Calculations on Cu<sub>6</sub>Ca<sub>2</sub>P<sub>5</sub> (I4/mmm) (no spin) with r²SCAN yield an E<sub>f</sub> of -0.55 eV/atom.

Calculations on CoBiBa<sub>2</sub>O<sub>6</sub> (P4<sub>2</sub>/mnm) with r2SCAN+U yield an E<sub>f</sub> of -2.00 eV/atom.